Simulation summary

Calculations on tetragonal Al4Ga3Ba [P4/mmm] with DFT-r2SCAN yield a bulk modulus B_0 of 61 GPa.

With DFT-r2SCAN, we obtain for Ba2Bi2CuZnF14 [C2/c] a m(Cu) of 0.77 μB.

Calculations on Na2C2O4N8·3H2O [C2] with DFT-HSE06 yield a theoretical bandgap of 2.9 eV.

Calculations on orthorhombic NiCs2As2 [Cmcm] with r2SCAN+rVV10 shifted to the HSE06 gap yield a theoretical optical absorption onset relative to E_g of 0.25 eV, a photon energy at which the direct absorption coefficient reaches 10 μm⁻¹ of 2.14 eV, an optical absorption coefficient for vertical transitions at a wavelength of 589 nm of 5.9 per μm and an ideal solar cell efficiency η (thickness L = 0.5 μm, direct absorption) of 21.7 %.

With DFT-r2SCAN, we obtain for triclinic KC3O5N4H [P-1] a 2p orbital population per N atom (occupied states) of 2.7, a DOS-weighted average of E − E_VBM over occupied N 2p states of -4.99 eV, a 1s orbital population per H atom (occupied states) of 0.7 and a DOS-weighted average of E − E_VBM over occupied H 1s states of -7.23 eV.

With DFT-r2SCAN, we obtain for monoclinic HgWO4 (mercury tungstate) [C2/c] an effective mass m_n* for electrons 11° away from the a axis of 0.38 mₑ, a b-axis electron effective mass of 1.4 mₑ and an electron effective mass in a direction tilted 11 degrees from the perpendicular to the ab plane of 2.5 mₑ.

Calculations on MgCuSn2P4 [I-4] with DFT-r2SCAN yield a Drude plasma frequency of 3.13 eV, a Fermi velocity v_F (rms) of 4.47 ×10⁵ m/s, a product of electrical resistivity ρ and carrier mean free path λ of 23.5 ×10⁻¹⁶ Ω m², a lowest free-carrier plasma energy of 3.03 eV, a ħω_p (max) of 3.18 eV and a ρλ product along the best axis of 22.7 ×10⁻¹⁶ Ω m².

With DFT-r2SCAN, we obtain for tetragonal RhSc3O [I4/mcm] a CIELAB lightness L* of 70, a CIE a* of -1, a CIELAB yellow-blue coordinate b* of -8 and a chroma (C*_ab) of 8.

Calculations on monoclinic UMn2Na3Se6 [C2/m] with DFT-r2SCAN yield a spin splitting between the valence band edges of 1.04 eV and a conduction band edge splitting ΔE_c between spin channels of 0.64 eV.

With DFT-r2SCAN, we obtain for orthorhombic Hf2CeN4 [Cmcm] a Fermi-level density of states g(E_F) in the presence of SOC of 0.013 per eV per atom.

Calculations on tetragonal ZrMgAs [P4/nmm] with DFT-r2SCAN yield a 4d orbital population per Zr atom (occupied states) of 3.3, a DOS-weighted average of E − E_F over occupied Zr 4d states of -2.55 eV, a 4s orbital population per As atom (occupied states) of 1.6, a DOS-weighted average of E − E_F over occupied As 4s states of -11.94 eV, a 4p orbital population per As atom (occupied states) of 4.0 and a DOS-weighted average of E − E_F over occupied As 4p states of -4.13 eV.

Calculations on orthorhombic BeNa2Te2 [Ibam] with DFT-HSE06 yield a theoretical lowest direct bandgap of 3.16 eV, a theoretical E_gap with SO coupling of 2.71 eV and a theoretical minimum direct band gap with spin-orbit coupling of 2.89 eV.

Calculations on tetragonal NiCoBaAs2 [I-4m2] with DFT-r2SCAN yield a ρ × λ (worst axis) of 29.9 ×10⁻¹⁶ Ω m².

With DFT-r2SCAN, we obtain for orthorhombic PdNa2SeS [Cmc21] a minimum Pd–S interatomic distance of 2.38 angstrom, a minimum Pd–Se interatomic distance of 2.47 angstrom, a minimum Na–S interatomic distance of 2.84 angstrom and a minimum Na–Se interatomic distance of 2.95 angstrom.

Calculations on monoclinic UCdTl2S4 [P2/m] with r2SCAN+rVV10 yield an effective mass of holes in the b direction of 0.71 mₑ and a m_h* at 4° from [101] of 14 mₑ.

With r2SCAN+U, we obtain for triclinic InNiF6 [P-1] a m_h* at 6° from [1−11] of 1.2 mₑ, a m_h* at 8° from [1−1−1] of 3.9 mₑ and a m_h* at 16° from [11−1] of 5.9 mₑ.

With r2SCAN+rVV10, we obtain for hexagonal Sc2Y3Sb3 [P63/mcm] a Bader partial charge averaged over Y sites of 1.34 e, a Bader partial charge averaged over Sc sites of 1.25 e and a Bader partial charge averaged over Sb sites of -2.08 e.

With GW (G₀W₀@r2SCAN), we obtain for rhombohedral ErKO2 [R-3m] (remark: 4f levels left out) a theoretical lowest direct bandgap of 6.45 eV, a quasiparticle residue at the top of the valence band of 0.78 and a Z(CBM) of 0.85.

With r2SCAN with spin–orbit coupling, we obtain for monoclinic TaSrNa5P4 [Cc] a magnitude of the valence-band spin splitting of 6 meV, a conduction-band spin splitting of 0.00 meV and a conduction-band spin-splitting coefficient α of 0.07 eV Å.

Calculations on orthorhombic Ga6MgLa [Pmm2] with DFT-r2SCAN yield a reflectance at 450 nm of 70 %, a reflectance at 550 nm of 73 %, a reflectance at 633 nm of 72 % and a reflectance at 650 nm of 73 %.

Calculations on monoclinic Au4Mg3Ca2 [P21/c] with DFT-r2SCAN yield a mean Bader atomic volume of calcium of 14.0 Å³, a mean Bader atomic volume of magnesium of 6.7 Å³ and a mean Bader atomic volume of gold of 36.3 Å³.

Calculations on tetragonal In3Te [I4/mmm] with r2SCAN+rVV10 yield an E_form of -0.1 eV/atom.

Calculations on BaNiRhGe2 [I-4m2] with DFT-r2SCAN yield an imaginary part of the interband dielectric function at 3 eV of 10 and an imaginary part of the interband dielectric function at 5 eV of 6.6.

With DFT-r2SCAN, we obtain for monoclinic BiZnPd6Ba2 [C2/m] a principal component of the electric field gradient at the barium site of 1.49 ×10²¹ V/m², a Ba quadrupolar asymmetry parameter η_Q of 0.23, a Ba quadrupolar coupling magnitude of 8.53 MHz, a maximum barium nuclear quadrupole resonance (NQR) frequency of 4.30 MHz, a principal component of the electric field gradient at the zinc site of -10.8 ×10²¹ V/m² and a Zn quadrupolar asymmetry parameter η_Q of 0.13.